Simulation summary

When a C atom (bonded to O and W, and to Ni of the surface; one of 2 alike) of intact adsorbed W(CO)6 on clean NiSi(010) surface (indexed in Pnma with b as the shortest axis) (surface concentration Γ = 0.89 nm⁻²) is calculated with r²SCAN+rVV10 (remark: the thin slab distorts; the surface is metastable, as it has a lower form; a bond of the surface opens), the C-O bond distance is 1.16 Å, the C-W bond distance is 2.36 Å, the C(adsorbate)-Ni(surface) bond distance is 1.88 Å and the height z (z = 0 at the top heavy atom of the adsorbate-free surface) is 2.0 Å.